Relaxed structures from a DFT study of Si on Ga's site at the perfect screw dislocation in GaP (F-43m)

They can include metastable forms and reference structures, such as a clean host or a free molecule. Learned potentials proposed many of the starting structures, and made any amorphous part.

The defect in the dipole's cell (Ga287P288Si, charge -1), relaxed in r2SCAN:
576
Lattice="20.4179 -18.8984 1.9269 19.8643 18.8984 -1.9277 0 0 15.4207" pbc="T T T"
Ga 28.947 9.839 -0.928
P 13.309 8.987 -0.718
P 26.701 9.112 -0.716
Ga 13.306 6.631 -0.649
Ga 15.535 9.787 -0.573
Ga 24.453 13.034 -0.566
P 17.797 5.887 -0.482
P 24.485 5.935 -0.529
Ga 20.018 6.696 -0.465
P 20.011 9.055 -0.504
Ga 22.237 9.86 -0.54
P 15.534 12.144 -0.536
P 22.229 12.222 -0.481
Ga 17.752 12.955 -0.451
Ga 17.824 3.531 -0.343
P 17.733 15.312 -0.304
Ga 19.94 16.133 -0.276
Ga 39.15 0.378 0.037
P 19.865 18.488 -0.012
Ga 5.565 0.46 0.104
Ga 28.794 0.582 0.107
Ga 13.578 -2.842 0.369
P 5.475 2.807 0.374
Ga 34.572 3.455 0.43
Ga 26.914 -2.735 0.468
P 32.347 2.624 0.59
Ga 7.699 3.559 0.609
Ga 11.352 -6.053 0.748
P 11.396 -3.733 0.665
P 7.701 5.93 0.709
P 29.223 -6.686 0.794
Ga 30.077 6.667 0.88
P 9.938 9.045 0.943
Ga 9.932 6.681 1.024
P 30.079 9.037 0.95
P 9.091 -6.698 1.079
Ga 31.461 -5.95 1.111
P 31.459 -3.597 1.133
Ga 27.867 3.653 1.241
P 27.811 5.989 1.168
Ga 12.178 9.8 1.164
P 12.237 2.681 1.293
P 14.438 5.858 1.323
Ga 25.592 9.885 1.252
P 25.592 12.252 1.318
Ga 16.664 6.659 1.422
Ga 23.367 6.721 1.402
P 16.658 9.018 1.373
P 23.363 9.083 1.373
Ga 18.881 9.824 1.423
Ga 14.401 12.941 1.374
P 4.557 -3.5 1.527
Ga 33.669 -2.812 1.513
Ga 6.768 -2.663 1.458
P 10.303 -0.551 1.504
P 25.624 2.72 1.525
Ga 14.452 3.497 1.467
P 21.142 5.919 1.472
P 18.872 12.183 1.473
Ga 21.092 12.991 1.469
P 18.949 2.741 1.621
Ga 21.16 3.561 1.608
P 21.06 15.349 1.623
Ga 12.441 0.357 1.845
Si 25.599 0.425 1.798
P 33.507 -0.478 1.88
P 16.825 -0.436 1.949
P 23.474 -0.35 1.883
Ga 35.742 0.333 1.945
Ga 2.19 0.419 1.936
Ga 19.028 0.389 1.899
P 6.688 -0.324 2.011
P 19.219 -16.163 2.217
Ga 21.432 -15.343 2.226
P 21.355 -3.529 2.195
Ga 16.888 -2.793 2.188
Ga 23.585 -2.738 2.235
P 19.155 -6.711 2.348
Ga 21.38 -5.898 2.349
P 14.675 -3.607 2.315
P 35.709 2.687 2.312
Ga 4.357 3.587 2.314
P 21.411 -12.982 2.356
Ga 16.931 -12.257 2.403
Ga 23.633 -12.177 2.424
P 23.632 -9.815 2.449
Ga 19.158 -9.078 2.399
Ga 14.683 -5.968 2.446
P 14.704 -13.066 2.501
P 16.933 -9.889 2.45
P 25.859 -6.652 2.496
P 28.125 -3.51 2.462
Ga 10.198 -2.8 2.502
Ga 25.857 -9.008 2.574
Ga 28.963 0.562 2.58
P 8.824 2.888 2.622
Ga 12.456 -9.118 2.661
P 12.461 -6.758 2.672
Ga 28.098 -5.867 2.664
Ga 31.222 3.484 2.658
P 31.222 5.859 2.739
Ga 8.745 0.567 2.898
Ga 28.953 9.842 2.93
Ga 30.37 -2.752 3.02
P 11.078 5.877 3.018
P 32.594 -6.746 3.076
Ga 7.966 -5.863 3.067
P 28.978 2.852 3.109
Ga 11.076 3.505 3.117
P 13.299 9.021 3.138
P 26.714 9.086 3.147
P 7.99 -3.485 3.225
Ga 13.307 6.657 3.208
Ga 26.723 6.72 3.157
P 24.498 5.918 3.309
P 20.007 9.049 3.348
Ga 15.529 9.805 3.282
Ga 22.233 9.854 3.314
P 15.521 12.163 3.317
Ga 24.449 13.027 3.282
P 34.804 -3.605 3.437
P 17.79 5.876 3.372
Ga 20.012 6.689 3.39
P 22.226 12.215 3.37
Ga 17.742 12.967 3.406
Ga 3.406 -2.724 3.511
P 15.589 2.701 3.452
Ga 17.811 3.517 3.514
Ga 24.51 3.554 3.46
Ga 37.012 -2.794 3.56
P 26.826 -0.262 3.6
P 22.288 2.774 3.552
P 17.714 15.325 3.551
Ga 19.925 16.141 3.581
P 3.265 -0.378 3.842
P 20.177 -0.408 3.831
P 36.94 -0.44 3.82
Ga 15.631 0.356 3.816
Ga 22.373 0.427 3.825
P 19.843 18.496 3.848
P 13.384 -0.459 3.918
Ga 5.445 0.428 3.923
Ga 39.144 0.379 3.863
P 30.268 -0.673 3.952
Ga 32.397 0.252 3.953
P 22.561 -16.124 4.13
P 18.016 -3.582 4.125
Ga 20.229 -2.764 4.098
Ga 18.066 -15.394 4.173
P 24.727 -3.489 4.215
Ga 13.526 -2.81 4.222
P 5.486 2.8 4.23
P 18.058 -13.027 4.31
Ga 20.281 -12.212 4.291
P 20.282 -9.847 4.328
P 22.508 -6.669 4.3
Ga 18.034 -5.943 4.27
Ga 26.958 -2.656 4.25
Ga 34.549 3.452 4.307
P 24.759 -12.952 4.357
Ga 15.813 -9.114 4.395
Ga 22.509 -9.035 4.361
P 15.814 -6.752 4.357
Ga 24.739 -5.86 4.384
Ga 13.588 -12.277 4.476
Ga 26.984 -12.159 4.525
P 13.592 -9.916 4.539
P 26.988 -9.801 4.525
P 11.28 -3.512 4.5
P 32.337 2.624 4.487
Ga 7.688 3.678 4.504
Ga 11.301 -5.909 4.596
P 7.685 6.009 4.577
Ga 29.224 -9.036 4.743
P 29.236 -6.678 4.654
Ga 30.085 6.652 4.737
P 30.082 9.026 4.802
P 9.942 9.061 4.798
P 9.083 -6.683 4.939
Ga 9.937 6.699 4.877
Ga 31.489 -5.965 4.99
P 31.494 -3.648 5.012
P 27.854 5.897 5.039
Ga 12.177 9.815 5.041
Ga 25.584 9.882 5.096
P 12.223 2.633 5.176
Ga 27.885 3.51 5.161
P 14.432 5.841 5.172
Ga 23.371 6.703 5.248
P 16.656 9.014 5.221
P 23.362 9.069 5.22
P 25.577 12.242 5.17
Ga 14.402 12.943 5.245
Ga 6.786 -2.698 5.285
Ga 14.444 3.472 5.328
P 21.142 5.914 5.321
Ga 16.658 6.652 5.275
Ga 18.881 9.824 5.274
P 18.875 12.185 5.32
Ga 21.097 12.997 5.319
P 4.562 -3.513 5.373
Ga 33.682 -2.818 5.381
P 25.638 2.797 5.387
Ga 8.715 0.525 5.516
P 18.95 2.738 5.468
Ga 21.163 3.557 5.462
P 21.07 15.358 5.468
Ga 25.743 0.451 5.621
P 16.831 -0.443 5.735
Ga 19.031 0.383 5.71
P 33.68 -0.481 5.778
P 6.578 -0.372 5.796
P 23.515 -0.37 5.756
Ga 35.845 0.335 5.801
Ga 2.184 0.421 5.818
Ga 12.35 0.32 5.912
Ga 16.882 -2.798 6.025
P 19.214 -16.163 6.063
Ga 21.428 -15.346 6.074
P 14.67 -3.614 6.136
P 21.357 -3.541 6.055
Ga 23.577 -2.722 6.09
P 21.415 -12.983 6.207
P 19.153 -6.715 6.207
Ga 21.377 -5.903 6.207
P 35.736 2.69 6.164
Ga 4.354 3.588 6.151
Ga 16.925 -12.258 6.263
Ga 23.638 -12.171 6.278
P 16.931 -9.89 6.31
P 23.638 -9.808 6.302
Ga 19.155 -9.08 6.257
P 25.872 -6.641 6.348
Ga 14.682 -5.975 6.285
P 28.126 -3.453 6.318
P 14.701 -13.068 6.369
Ga 25.868 -9.006 6.423
P 8.82 2.765 6.411
Ga 12.454 -9.121 6.483
P 12.454 -6.758 6.467
Ga 28.105 -5.821 6.504
Ga 31.176 3.444 6.546
Ga 10.196 -2.895 6.569
P 31.207 5.838 6.607
Ga 28.949 9.832 6.779
Ga 7.946 -5.878 6.931
Ga 30.382 -2.713 6.861
P 10.29 -0.569 6.909
P 30.507 -0.409 6.864
Ga 11.038 3.506 6.945
P 11.065 5.872 6.867
P 32.592 -6.728 6.972
Ga 26.716 6.734 6.972
P 13.31 8.991 6.984
P 26.709 9.092 6.984
P 7.949 -3.514 7.109
P 28.958 2.724 7.097
Ga 13.305 6.633 7.057
Ga 15.535 9.79 7.136
Ga 24.452 13.035 7.138
P 17.798 5.885 7.223
P 24.492 5.934 7.169
Ga 20.02 6.695 7.241
P 20.011 9.054 7.2
Ga 22.238 9.857 7.161
P 15.535 12.147 7.17
P 22.229 12.221 7.222
P 34.802 -3.604 7.316
P 15.614 2.705 7.309
Ga 24.513 3.573 7.316
Ga 17.753 12.958 7.259
Ga 37.009 -2.792 7.432
Ga 3.419 -2.715 7.358
P 22.288 2.773 7.401
Ga 17.824 3.528 7.363
P 17.733 15.316 7.402
Ga 19.941 16.136 7.432
Ga 22.342 0.417 7.636
P 13.642 -0.487 7.749
P 3.345 -0.365 7.699
P 20.13 -0.405 7.68
P 26.754 -0.362 7.662
P 36.944 -0.439 7.717
Ga 15.793 0.363 7.658
Ga 39.139 0.381 7.739
P 19.866 18.491 7.689
Ga 32.47 0.282 7.781
Ga 5.561 0.461 7.811
Ga 20.213 -2.76 7.944
P 22.555 -16.12 7.985
Ga 18.078 -15.385 8.026
P 17.997 -3.577 7.977
Ga 20.287 -12.211 8.143
Ga 18.022 -5.939 8.123
P 24.711 -3.513 8.073
Ga 13.577 -2.843 8.076
Ga 26.938 -2.686 8.143
P 5.473 2.808 8.082
Ga 34.584 3.475 8.15
P 18.068 -13.022 8.164
P 24.762 -12.948 8.214
P 20.285 -9.849 8.182
Ga 22.509 -9.04 8.215
P 15.799 -6.744 8.213
P 22.505 -6.679 8.156
Ga 24.731 -5.87 8.236
Ga 28.892 0.479 8.17
Ga 13.569 -12.27 8.334
Ga 15.802 -9.11 8.25
P 32.383 2.649 8.344
Ga 7.698 3.56 8.317
Ga 26.981 -12.138 8.407
P 13.571 -9.894 8.394
P 26.989 -9.781 8.393
P 11.395 -3.735 8.373
P 7.7 5.931 8.417
P 29.232 -6.651 8.505
Ga 11.351 -6.055 8.456
Ga 29.23 -9.02 8.599
Ga 30.085 6.679 8.585
P 9.939 9.048 8.65
Ga 9.931 6.682 8.732
P 30.085 9.047 8.66
P 9.091 -6.703 8.786
Ga 31.459 -5.881 8.858
P 31.438 -3.506 8.921
P 27.825 6.014 8.889
Ga 12.184 9.786 8.87
Ga 25.592 9.888 8.946
P 12.238 2.679 9.001
Ga 27.845 3.681 8.963
P 14.442 5.853 9.026
P 25.592 12.254 9.019
Ga 16.666 6.655 9.129
Ga 23.368 6.725 9.1
P 16.662 9.014 9.078
P 23.363 9.087 9.076
Ga 18.885 9.822 9.129
Ga 14.413 12.926 9.091
P 4.556 -3.499 9.232
Ga 6.768 -2.663 9.165
P 10.305 -0.552 9.213
P 25.637 2.798 9.241
Ga 14.454 3.493 9.173
P 21.143 5.918 9.175
P 18.876 12.181 9.179
Ga 21.096 12.989 9.176
Ga 33.673 -2.81 9.252
P 18.947 2.74 9.325
Ga 21.161 3.558 9.308
P 21.065 15.348 9.329
Ga 25.592 0.423 9.526
P 23.405 -0.38 9.613
Ga 2.191 0.42 9.642
Ga 12.444 0.355 9.552
Ga 19.023 0.386 9.594
P 33.626 -0.467 9.664
P 16.82 -0.436 9.65
P 6.686 -0.324 9.717
Ga 35.824 0.356 9.69
P 19.22 -16.159 9.921
Ga 21.432 -15.34 9.932
P 21.338 -3.548 9.903
Ga 16.886 -2.793 9.893
Ga 23.553 -2.728 9.935
P 14.674 -3.606 10.023
P 35.744 2.709 10.023
Ga 4.358 3.587 10.022
P 21.414 -12.978 10.064
Ga 16.937 -12.249 10.114
Ga 23.636 -12.171 10.133
Ga 19.157 -9.079 10.108
P 19.149 -6.717 10.057
Ga 21.37 -5.907 10.057
P 14.716 -13.051 10.216
P 16.934 -9.884 10.16
P 23.638 -9.807 10.159
P 25.87 -6.632 10.209
Ga 14.684 -5.966 10.154
P 28.128 -3.46 10.211
Ga 10.199 -2.8 10.211
Ga 25.864 -8.994 10.284
P 8.823 2.886 10.331
Ga 12.459 -9.112 10.369
P 12.462 -6.753 10.381
Ga 28.111 -5.837 10.375
Ga 31.232 3.511 10.359
P 31.222 5.881 10.456
Ga 8.744 0.565 10.606
Ga 28.954 9.856 10.635
Ga 28.82 0.616 10.667
P 11.079 5.871 10.725
P 32.61 -6.762 10.779
Ga 7.967 -5.862 10.773
Ga 11.076 3.501 10.825
Ga 26.704 6.764 10.85
P 13.309 9 10.84
P 7.99 -3.484 10.933
Ga 30.356 -2.773 10.901
P 28.965 2.94 10.874
Ga 13.312 6.641 10.914
P 26.708 9.119 10.852
P 24.484 5.953 11.025
Ga 15.536 9.791 10.991
Ga 22.235 9.853 11.022
P 15.535 12.148 11.028
Ga 24.451 13.027 10.989
Ga 24.496 3.593 11.138
P 17.791 5.875 11.08
Ga 20.014 6.689 11.094
P 20.009 9.049 11.057
P 22.228 12.215 11.079
Ga 17.754 12.958 11.116
P 34.827 -3.618 11.152
Ga 3.409 -2.724 11.219
P 15.589 2.702 11.162
Ga 17.811 3.515 11.22
Ga 37.033 -2.797 11.277
P 22.28 2.781 11.254
P 17.731 15.316 11.263
Ga 19.939 16.137 11.293
P 3.265 -0.378 11.55
P 20.133 -0.409 11.544
P 26.78 -0.317 11.498
Ga 15.634 0.356 11.524
Ga 22.315 0.426 11.502
P 13.387 -0.458 11.627
P 36.996 -0.442 11.552
Ga 5.445 0.427 11.631
Ga 39.186 0.382 11.584
P 19.863 18.491 11.571
Ga 32.587 0.349 11.661
P 22.562 -16.123 11.837
P 18.006 -3.583 11.834
Ga 20.216 -2.764 11.8
Ga 18.093 -15.381 11.884
P 24.695 -3.499 11.922
Ga 13.528 -2.809 11.932
P 30.427 -0.538 11.949
P 5.485 2.798 11.939
P 18.07 -13.017 12.021
Ga 20.29 -12.208 12.001
P 20.284 -9.845 12.037
P 22.501 -6.674 12.009
Ga 18.03 -5.943 11.979
Ga 26.911 -2.657 11.992
Ga 34.601 3.49 12.009
P 24.759 -12.952 12.067
Ga 15.815 -9.11 12.104
Ga 22.509 -9.037 12.07
P 15.812 -6.749 12.067
Ga 24.727 -5.862 12.092
Ga 13.592 -12.265 12.184
Ga 26.983 -12.162 12.234
P 13.593 -9.906 12.25
P 26.986 -9.805 12.235
P 11.282 -3.507 12.21
P 32.384 2.682 12.187
Ga 7.687 3.673 12.213
Ga 11.303 -5.904 12.305
P 7.683 6.003 12.286
P 29.23 -6.686 12.367
Ga 30.076 6.681 12.438
Ga 29.222 -9.048 12.453
P 9.943 9.046 12.506
P 30.081 9.048 12.512
P 9.083 -6.672 12.648
Ga 9.936 6.686 12.585
Ga 31.496 -6.042 12.693
P 31.535 -3.721 12.747
P 27.824 5.983 12.748
Ga 12.187 9.775 12.744
Ga 27.828 3.631 12.832
Ga 25.579 9.895 12.809
P 12.224 2.632 12.887
P 14.433 5.838 12.886
P 16.659 9.009 12.934
P 23.359 9.08 12.938
P 25.576 12.252 12.884
Ga 6.787 -2.698 12.994
Ga 14.446 3.47 13.041
P 21.137 5.922 13.033
Ga 16.661 6.648 12.986
Ga 23.363 6.716 12.964
Ga 18.884 9.82 12.985
P 18.88 12.18 13.034
Ga 14.412 12.922 12.951
Ga 21.101 12.993 13.032
P 4.564 -3.513 13.082
Ga 33.719 -2.847 13.092
P 25.61 2.821 13.079
Ga 8.716 0.524 13.225
P 18.945 2.741 13.18
Ga 21.155 3.566 13.157
P 21.075 15.354 13.183
Ga 25.619 0.473 13.348
Ga 19.018 0.386 13.428
P 33.762 -0.497 13.466
P 6.578 -0.372 13.506
P 16.822 -0.441 13.455
P 23.431 -0.369 13.452
Ga 2.198 0.418 13.535
Ga 35.918 0.351 13.525
Ga 12.353 0.32 13.623
Ga 16.881 -2.796 13.737
P 19.23 -16.16 13.777
Ga 21.44 -15.344 13.787
P 14.669 -3.612 13.849
P 21.338 -3.543 13.763
Ga 23.551 -2.721 13.79
P 21.418 -12.983 13.919
P 19.149 -6.713 13.917
Ga 21.371 -5.905 13.915
P 35.753 2.697 13.873
Ga 4.356 3.584 13.864
Ga 16.941 -12.244 13.972
Ga 23.639 -12.175 13.989
P 16.935 -9.88 14.021
P 23.632 -9.815 14.013
Ga 19.159 -9.076 13.966
Ga 14.683 -5.972 13.996
P 28.079 -3.499 14.042
P 14.717 -13.043 14.078
Ga 25.862 -9.023 14.134
P 25.854 -6.661 14.057
P 8.819 2.764 14.122
Ga 12.456 -9.112 14.192
P 12.455 -6.751 14.178
Ga 28.085 -5.87 14.227
P 30.401 -0.567 14.25
Ga 31.188 3.493 14.221
Ga 10.198 -2.894 14.28
P 31.203 5.867 14.306
Ga 7.947 -5.874 14.643
Ga 30.343 -2.901 14.557
P 10.291 -0.568 14.62
P 11.065 5.869 14.578
P 32.611 -6.779 14.667
P 28.937 2.809 14.7
Ga 11.038 3.504 14.656
Ga 26.697 6.764 14.693
P 7.95 -3.511 14.821
P 34.822 -3.622 15.024
P 15.614 2.708 15.025
Ga 24.49 3.57 15.002
Ga 37.026 -2.801 15.138
Ga 3.423 -2.718 15.071
P 22.271 2.787 15.11
Ga 32.469 0.293 15.314
Ga 22.321 0.438 15.333
P 36.959 -0.451 15.442
P 3.351 -0.368 15.417
P 20.125 -0.402 15.406
P 26.626 -0.374 15.377
Ga 15.792 0.366 15.378
P 13.642 -0.485 15.466
P 22.559 -16.123 15.7
Ga 18.098 -15.38 15.739
P 17.998 -3.574 15.691
Ga 20.213 -2.758 15.657
Ga 18.024 -5.937 15.836
P 24.689 -3.526 15.77
P 18.072 -13.019 15.875
P 24.76 -12.953 15.926
Ga 20.291 -12.211 15.855
P 20.283 -9.849 15.893
Ga 22.507 -9.044 15.927
P 15.8 -6.741 15.925
P 22.496 -6.683 15.864
Ga 24.722 -5.887 15.948
Ga 13.575 -12.259 16.042
Ga 15.805 -9.107 15.962
Ga 26.979 -12.148 16.119
P 13.572 -9.887 16.104
P 26.984 -9.795 16.103
Ga 29.226 -9.048 16.309
